{"compound": "ordered Mg₀.₂₅Cd₀.₇₅Se", "space_group": "Cm", "method": "optB88-vdW", "remark": "doubtful: it includes the strain energy of another functional's geometry", "enthalpy of mixing ΔH_mix from the P63mc end members CdSe and MgSe [meV atom⁻¹]": 2.253}
{"compound": "ordered Mg₀.₇₅Cd₀.₂₅Se", "space_group": "Cm", "method": "HSE", "remark": "doubtful: it includes the strain energy of another functional's geometry", "enthalpy of mixing ΔH_mix from the P63mc end members CdSe and MgSe [meV atom⁻¹]": 2.230}